Calculated properties

Q: What does HSE06-D3(BJ)//r2SCAN+rVV10 give for the etch step (*O)2SiF2 + HF(g) → (*O)SiF3 + *OH (HF breaking the Si-O back bond) on α-quartz SiO2(0001) with 9.7 geminal silanols per nm² (1.44 nm² cell) (remark: r2SCAN+rVV10 missed its lab check on barriers; a higher saddle may lie on the way)?
A: The activation barrier (from the adsorbed state) is 1.58 eV, the transition-state energy (relative to the separated reactants) is 0.95 eV and the reverse barrier is 0.98 eV.

Task: estimate the r2SCAN+rVV10 result for the etch step (*Si)2(*SiH)Si(OH) + HF(g) + H2O(g) → (*Si)2(*SiH)SiF + H2O(g) + H2O(g) (HF replacing OH, with H2O as the proton's relay) on Si(100)-(2×1) slab, one OH plus one H per dimer, every OH on the same row side (1.18 nm² cell) (remark: this method missed its lab check on barriers; a higher saddle may lie on the way).
Answer: activation barrier (from the adsorbed state) 0.72 eV, transition-state energy (relative to the separated reactants) -0.77 eV, reverse barrier (from the adsorbed products) 0.41 eV and overall barrier (largest rise from any state to a later one, desorption included) 1.14 eV